Simulation summary

r²SCAN gives Sc3MgRu4 in R-3m an unscreened Drude plasma energy of 4.48 eV, a lowest of the three principal unscreened plasma energies of 4.30 eV, a lowest plasmon energy of 10.65 eV, a −ε′/ε″ (633 nm) of 1.0, a solar absorptivity of the opaque material of 33 % and a fraction of daylight transmitted by a 10-nm-thick film of 53 %.
r²SCAN gives Sm2Hf2O5S2 in #139 (remark: 4f levels left out) a computed band-gap energy of 2.9 eV.
r²SCAN predicts that Mg4NiBi in Immm has a reflectance at a wavelength of 450 nm of 61 %, a reflectance at a wavelength of 550 nm of 62 %, a reflectance at a wavelength of 633 nm of 62 % and a reflectance at a wavelength of 650 nm of 62 %.
r2SCAN+rVV10 gives Ba2InSbS5 in Cmc21 a formation energy of -1.5 eV/atom.